DFT results

Task: estimate the r2SCAN+rVV10 result for Sn-doped 2H-MoTe2 (P63/mmc) with 4.17% of Mo sites substituted (5.4×10²⁰ cm⁻³) (bulk layered crystal, ordered array of neutral dopants, lattice fixed at undoped r2SCAN+rVV10, site symmetry -6m2) (remark: not checked against measurements).
Answer: ⟨d_NN⟩ around Sn 2.896 angstrom, distance of Sn from the ideal lattice position 0.00 angstrom, total spin moment per impurity 2 Bohr magnetons and mean undoped-host bond length at the substitution site 2.722 angstrom